Calculated properties

With GGA-PBE, we obtain for BaSrMg2Ge2 [Pmn21] a magnetization M of 0.0 μ_B/atom. With r2SCAN+rVV10, we obtain for ScAuF₆ [Cmcm] a magnetization M of 0.0 μ_B/atom. With GGA-PBE, we obtain for EuSiN₂ [P2₁/c] a magnetization M of 1.8 μ_B/atom. With r²SCAN, we obtain for Ho3Mg3PdIn2H3 [P-62m] (remark: 4f moments left out) a magnetization M of 0.0 μ_B/atom. With r2SCAN+rVV10, we obtain for ScO₂H₂Br [P2₁/m] a magnetization M of 0.0 μ_B/atom. With r2SCAN+rVV10, we obtain for As [Im3̄m] a magnetization M of 0.0 μ_B/atom. With rev-vdW-DF2, we obtain for Zr₅YC₂N [P3m1] a magnetization M of 0.0 μ_B/atom. With r2SCAN+U, we obtain for NaMn2O4 [C2/m] a magnetization M of 0.0 μ_B/atom. With GGA-PBE, we obtain for Al₃Ir₃Si₄ [Im3̄m] a magnetization M of 0.0 μ_B/atom. Calculations on CaK₃HP₂O₈ [C2/m] with r²SCAN yield a magnetization M of 0.0 μ_B/atom. Calculations on BeRh₂Nb [P4/mmm] with r²SCAN yield a magnetization M of 0.0 μ_B/atom. With r²SCAN, we obtain for Ni₄MnMg [F4̄3m] a magnetization M of 1.0 μ_B/atom. Calculations on CsNaS [P4/nmm] with GGA-PBE yield a magnetization M of 0.0 μ_B/atom. With r2SCAN+U, we obtain for BeMnAl2O6 [P21] a magnetization M of 0.0 μ_B/atom. Calculations on Cs2VCl6 [I4/mmm] with r2SCAN+U+rVV10 (remark: the magnetic order is undecided) yield a magnetization M of 0.1 μ_B/atom. Calculations on L12 PbPd₃ with r²SCAN yield a magnetization M of 0.0 μ_B/atom. With r²SCAN, we obtain for MoNiF₆ [Fm3̄m] a magnetization M of 0.5 μ_B/atom. With r²SCAN, we obtain for ThLiAs [I4/mmm] a magnetization M of 0.0 μ_B/atom. Calculations on TiMnCuBe3 [R3m] with r²SCAN yield a magnetization M of 0.3 μ_B/atom. Calculations on Pt₃La₄ [I4̄3d] with GGA-PBEsol yield a magnetization M of 0.0 μ_B/atom. With r2SCAN+D4, we obtain for orthorhombic Bi₂Se₃ a magnetization M of 0.0 μ_B/atom. With r²SCAN, we obtain for AuYGe [P6₃mc] a magnetization M of 0.0 μ_B/atom. With GGA-PBE, we obtain for Co₂CrMoB₆ [Amm2] a magnetization M of 0.0 μ_B/atom. Calculations on Mn₃Ca₅O₈ [F222] with r2SCAN+rVV10 yield a magnetization M of 0.0 μ_B/atom.